crystal & symmetry & functional & theoretical bandgap [eV] \\
\hline
triclinic CsMgBeBr5 & P1 & DD-RSH-CAM & 7.57 \\